Calculated properties

PET-MAD-S 1.6+D3(BJ) (machine-learned potential) gives Fr6Ga8Sn (Cm) (far pair) (remark: doubtful) a pair interaction energy E_int (negative values indicate attraction) of 0.017 eV.

HISS+SOC gives Cd2SePo (I-42d) a harmonic average of the effective mass of holes over crystal directions of 0.074 m_e.